Simulation summary

crystal  system  theory  remark  result
SiO2 (amorphous, 4.1 surface OH per nm²)  Ru atom (bonded to 3 O of the surface) of the adsorbed product of the step O-H* + O-Ru(EtCp)* → (O)2Ru* + EtCpH (earlier: Ru(EtCp)(dmpd) binds at O-H and loses dmpd as Hdmpd; dmpd = 2,4-dimethylpentadienyl), coverage 0.69 per nm²  HSE06 ΔSCF on r2SCAN+rVV10 geometries  not checked against measurements; one small patch, and a learned potential made the glass; the surface is metastable, as it has a lower form; the product may have lower forms; less sure, as electrons probably drifted into a level that the hole pulls down; about the mean of a spin-split line; functionals disagree widely; less sure for a transition metal in a compound  core-level Ru 3d5/2 binding-energy shift (relative to Ru bonded to 10 C in gaseous Ru(EtCp)(dmpd)) 3.59 eV
bare RuAl(110)  surface Ru atom (bonded to 6 Al and 4 Ru, and to Pt of the adsorbate; level with the adsorbate-free surface's top heavy atom) beside intact adsorbed Pt(MeCp)Me3, coverage 1.00 per nm²  r2SCAN ΔSCF on r2SCAN+rVV10 geometries  its lab check passed, but had no case like this; partly dissociated, with a bond stretched by over 18%; at best metastable, as a reacted form is lower  core-level Ru 3d5/2 binding-energy shift (relative to the substrate's own line) 0.09 eV; initial-state part of the Ru 3d5/2 shift (relative to the substrate's own line) 0.25 eV; final-state (screening) part of the Ru 3d5/2 shift (relative to the substrate's own line) -0.16 eV
adsorbate-free Mo (110) facet  Ru atom (bonded to 7 C, and to 3 Mo of the surface) of intact adsorbed (2,4-dimethylpentadienyl)(ethylcyclopentadienyl)ruthenium, coverage 0.89 per nm²  RPBE ΔSCF on r2SCAN+rVV10 geometries  not checked against measurements; partly dissociated, with a bond stretched by over 18%; less sure for a transition metal in a compound  core-level Ru 3d5/2 binding-energy shift (relative to Ru bonded to 10 C in gaseous Ru(EtCp)(dmpd), after adding the adsorbate-free surface's work function) -1.17 eV